Formula & Case & Functional & Hirshfeld charge q(P) per atom [e] & Hirshfeld spin on each P \\
\hline
gaseous P4⁺ & doublet, cation of: tetraphosphorus & ωB97X-D3(BJ) & 0.25 & 0.25 \\